Computed values

Compound  Space group  Theory  Result
Ag<sub>2</sub>Br<sub>3</sub>Cl  Pm, #6  hybrid DFT (HSE06)  calculated min. direct gap 1.08 eV
OsRu<sub>2</sub>Ba<sub>3</sub>O<sub>9</sub>  R-3m, #166  hybrid DFT (HSE06)  calculated min. direct gap 0.75 eV
Ag<sub>2</sub>SiS<sub>3</sub>  C2/c, #15  DFT (r2SCAN)  calculated min. direct gap 1.45 eV
half-Heusler HfCoSb  F-43m  hybrid DFT (HSE06)  calculated min. direct gap 2.49 eV; calculated SOC-corrected band gap 1.44 eV; calculated direct band gap with SOC 2.43 eV
Np<sub>2</sub>ScK<sub>3</sub>O<sub>9</sub>  P-3m1, #164  hybrid DFT (HSE06)  calculated min. direct gap 3.59 eV
YNiHf2N4  Cmcm  hybrid DFT (HSE06)  calculated min. direct gap 0.68 eV
BeNa<sub>2</sub>SiO<sub>4</sub>  P2<sub>1</sub>/c, #14  hybrid DFT (HSE06)  calculated min. direct gap 6.66 eV; calculated SOC-corrected band gap 6.53 eV
KAg2(SeO3)2  P-1  DFT (r2SCAN)  calculated min. direct gap 0.36 eV
Ag3Sc3ZrS8  R-3m  hybrid DFT (HSE06)  calculated min. direct gap 2.27 eV; calculated SOC-corrected band gap 2.14 eV
C<sub>4</sub>H<sub>6</sub>FKN<sub>2</sub>O<sub>6</sub>S  P-1, #2  hybrid DFT (HSE06)  calculated min. direct gap 5.72 eV; calculated SOC-corrected band gap 5.70 eV
Np<sub>2</sub>Na<sub>2</sub>O<sub>7</sub>  P2<sub>1</sub>/c, #14  hybrid DFT (HSE06)  calculated min. direct gap 3.22 eV
C<sub>9</sub>H<sub>6</sub>N<sub>2</sub>O  P-1, #2  hybrid DFT (HSE06)  calculated min. direct gap 4.30 eV; calculated SOC-corrected band gap 4.26 eV